{"formula": "interstitial O2 molecule in a-InGaO with In:Ga = 3:1", "case": "Fermi level at the conduction band minimum, against O2 gas", "xc": "DD-PBE0", "remark": "a learned potential made the glass; not checked against measurements, and a related check on crystals missed; without dispersion", "standard deviation of the formation energy across sites adjacent to voids in charge state 0 [eV]": 0.24, "standard deviation of the formation energy across sites adjacent to voids in charge state -1 [eV]": 0.31, "standard deviation of the formation energy across sites adjacent to voids in charge state -2 [eV]": 0.24}